First-principles data

Calculations on the splitting of the silicon model compound Si(SiH₃)(OH)F-SiH₃ at the Si-Si bond by HF in water (3 further explicit waters, etchant at 1 mol/L, associative path) with LC-ωPBE-D3(BJ)/SMD//B3LYP-D4 (remark: this method missed its lab check; in ωB97M-V/SMD it lies below a neighboring minimum, so is no barrier from that side) yield a TS3 free energy referenced to the free reactants (H transfer, 25 °C) of 72.4 kJ mol⁻¹.
With r2SCAN, we obtain for the CsCl-type RuAl Σ3 (112)[11̄0] symmetric tilt boundary with Sn replacing Ru (1.15 solute atoms per nm²) a min. Sn-Ru interatomic distance, d_min of 2.61 angstrom, a min. Sn-Al interatomic distance, d_min of 2.71 angstrom, a Bader partial charge on the Sn solute of -0.29 e and an expansion normal to the boundary relative to the clean boundary of 0.05 angstrom.